Q: What does r2SCANh give for T12-Si?
A: The net magnetization is 0.00 Bohr magnetons per atom.

Task: estimate the r2SCAN+rVV10 result for Tl4TiO4 [Pnma].
Answer: net magnetization 0.00 Bohr magnetons per atom

Task: estimate the r2SCAN result for Sc4N3 [C2/m].
Answer: net magnetization 0.00 Bohr magnetons per atom

Q: What does r2SCAN give for MnNi4Al2Ge [R-3m]?
A: The net magnetization is 0.00 Bohr magnetons per atom.

Q: What does r2SCAN give for Ca4ZnSi7 [Fmm2]?
A: The net magnetization is 0.00 Bohr magnetons per atom.

Task: estimate the r2SCAN result for Co4Ni4Pd [I4/mmm].
Answer: net magnetization 1.17 Bohr magnetons per atom

Q: What does r2SCAN+rVV10 give for Rb3TlRe4Se10 [R3]?
A: The net magnetization is 0.00 Bohr magnetons per atom.

Q: What does HSE06 give for Cu2BeGe2Si3As8 [P-4]?
A: The net magnetization is 0.00 Bohr magnetons per atom.

Task: estimate the r2SCAN+rVV10 result for cubic Li3Bi.
Answer: net magnetization 0.00 Bohr magnetons per atom

Q: What does HSE06+D3 give for NaSc(TeO3)2 [R3]?
A: The net magnetization is 0.00 Bohr magnetons per atom.

Task: estimate the r2SCAN result for NbO2 [I41/amd].
Answer: net magnetization 0.00 Bohr magnetons per atom

Task: estimate the r2SCAN result for CdGaAsS [Pmm2].
Answer: net magnetization 0.00 Bohr magnetons per atom